CdMnTe2 in P-4m2 | PBE | net magnetization 0.00 Bohr magnetons per atom
aluminium diboride (AlB2) in P6/mmm, lattice fixed to that of MgB2 | PBE | bulk modulus 115 GPa; vs experiment: unstrained AlB2 (P6/mmm): bulk modulus 170 GPa